Simulation summary

Ba5Mo2N7 [P-1], (010) surface, ending in Ba over N by DFT (r2SCAN) (remark: The ionisation energy lies outside the usual range, so it may be wrong) → γ$_{surf}$ 0.68 J/m²
(Ta$_{x}$Ti$_{1-x}$)$_{2}$AlC (x = 0.75) [P6$_{3}$/mmc, no. 194], configurationally random alloy by DFT (r2SCAN) → ΔH$_{f}$ -0.67 eV/atom
tetragonal TaTi$_{4}$N$_{4}$ [I4/m, no. 87], (110) surface, TiN-terminated, with TiN and TiN beneath by DFT (r2SCAN) → electron work function 2.72 eV
orthorhombic strontium yttrium oxide [Cmcm, no. 63], Y-site Mn by r²SCAN with HSE06 band edges (remark: further charges may be stable) → E$_{ZPL}$ (electron capture, initial charge +1) 2.76 eV, reorganization energy for electron capture by the q = +1 defect 1.37 eV, average phonon energy for electron capture in charge state +1 67 meV, lower bound to the Huang-Rhys S factor for electron capture at a centre in charge state +1 20.6, classical electron capture barrier ΔE$_{b}$ (initial charge +1) 0.35 eV, luminescence band maximum for radiative capture of an electron by the defect with charge +1 1.39 eV
monoclinic Ta$_{2}$O$_{9}$Te$_{2}$ [P2$_{1}$/c, no. 14], antisite Te on the Ta sublattice, site 4e at 0.37 0.0 0.6 by DD-RSH-CAM → (+1/-1) transition level above the valence band 3.65 eV, (+1/-1) transition level below the conduction band 2.21 eV
monoclinic Al$_{3}$YN$_{4}$ [Cm, no. 8], Y-site Mg by r²SCAN with HSE06 band edges (remark: Its formation energy is below zero at every Fermi level, so either the crystal takes up this defect in bulk, or a competing phase that would limit it isn't listed) → E$_{ZPL}$ (electron capture, initial charge 0) 2.51 eV, reorganization energy for electron capture by the q = 0 defect 0.67 eV, average phonon energy for electron capture in charge state 0 67 meV, lower bound to the Huang-Rhys S factor for electron capture at a centre in charge state 0 9.9, classical electron capture barrier ΔE$_{b}$ (initial charge 0) 1.27 eV, luminescence band maximum for radiative capture of an electron by the defect with charge 0 1.84 eV
monoclinic Sb$_{3}$O$_{4}$F [P2$_{1}$/c, no. 14], missing O atom, site 4e at 0.38 0.17 0.53, in the growth that favours it most by r²SCAN with HSE06 band edges (remark: further charges may be stable) → charge-state +2 formation energy (E$_{F}$ at the VB maximum) -2.09 eV, charge-state +1 formation energy (E$_{F}$ at the VB maximum) -0.29 eV, charge-state 0 formation energy (E$_{F}$ at the VB maximum) 1.50 eV, charge-state -1 formation energy (E$_{F}$ at the VB maximum) 4.76 eV, charge-state -2 formation energy (E$_{F}$ at the VB maximum) 7.68 eV
Ca2HfO4 [Pbam], O vacancy, site 4g at 0.23 0.04 0 by r²SCAN with HSE06 band edges (remark: further charges may be stable) → emission bandwidth at 300 K for hole capture by a center of charge +1 0.66 eV
zircon-type yttrium chromate(V), (101) surface, O-terminated, with CrO and 2 O beneath by DFT (r2SCAN) → electron work function 5.54 eV
hexagonal indium manganite [P6$_{3}$cm, no. 185], (10$\bar{1}$0) surface, O-terminated, with MnInO, O and MnInO$_{3}$ beneath by r²SCAN+U → γ$_{surf}$ 1.09 J/m²
monoclinic NbLaCa$_{2}$O$_{6}$ [Pc, no. 7], Nb-site Cr by r²SCAN with HSE06 band edges → ZPL for capture of a valence-band hole (initial charge state -2) 2.86 eV, Franck–Condon relaxation energy on hole trapping by the -2 charge state 1.02 eV, average phonon energy for hole capture in charge state -2 67 meV, lower bound on the HR factor for hole capture at charge -2 15.1, classical hole capture barrier (q = -2) 0.83 eV, luminescence band maximum for radiative capture of a hole by the defect with charge -2 1.84 eV
hexagonal AlInO$_{3}$ [P6$_{3}$/mmc, no. 194], In-site Mg by r²SCAN with HSE06 band edges (remark: further charges may be stable) → PL band width W(300 K) for electron capture by the 0 state 0.69 eV